Simulation summary

Within LDA, Ni6CuAu in P2/m, monoclinic (SL with (m, n) = (1, 1)) is found to have a DOS within ~0.4 eV of E_F of 1.489 states/eV per atom, a spin polarization P close to the Fermi level of -51.56 % and a largest single-site spin moment (m_max) of 0.526 μB.
YPt2Ga2 in P4/nmm was studied in WC, where its calculated band gap equals 0.00 eV.
Within PBEsol, Ta5VPdAu in Pmm2 (3 + 3 superlattice) is found to have a magnetic moment per atom of 0.13 Bohr magnetons per atom.
Within HSE06, Ag2Zn2InGa in Pm, monoclinic is found to have an atomic volume of 18.2 Å³ per atom.
La2MgPb in Fm-3m, cubic was studied in PBEsol, where its bulk modulus equals 48 GPa.
Within PBEsol, UNiP2 in P4/nmm, tetragonal is found to have a magnetic moment per atom of 0.27 Bohr magnetons per atom.
Within PBE0, AuInGeSe4 in I-4, tetragonal is found to have a calculated band gap of 1.84 eV.
Within r²SCAN, La2ZrTiSiGe in P222_1, orthorhombic (SL with (m, n) = (1, 1)) is found to have a formation energy per atom of -0.67 eV atom⁻¹.
Within r2SCAN+D3(BJ), VSeS in P-3m1, trigonal (SL with (m, n) = (4, 4)) is found to have a calculated band gap of 0.00 eV.
Within PET-MAD-S 1.6 (machine-learned potential), TaTiW2 in Pmma (2 + 2 superlattice) is found to have a formation energy per atom of -0.04 eV atom⁻¹.
Within HSE06, SrCuGaN in P4/nmm, tetragonal is found to have an atomic volume of 17.4 Å³ per atom.
Within r²SCAN, HfZr2AlN in Cmcm is found to have an atomic volume of 17.2 Å³ per atom.
Within LDA, a two-dimensional crystal of WSTe is found to have a calculated direct gap E_g,dir of 1.725 eV.
Within HSEsol, Ag4InGa in C2/m, monoclinic (SL with (m, n) = (2, 2)) is found to have an atomic volume of 17.4 Å³ per atom.
Within r²SCAN, Zr4CoRh in P4/nmm (2 + 2 superlattice) is found to have a calculated band gap of 0.00 eV.
Zr2TaBi in P4/mmm, tetragonal was studied in r²SCAN, where its density equals 10.85 g/cm³, its mean nearest-neighbour distance equals 3.050 angstrom, its cell length a equals 3.679 angstrom, its c equals 6.475 angstrom and its average distance from Bi to its 10 nearest neighbors equals 3.123 angstrom.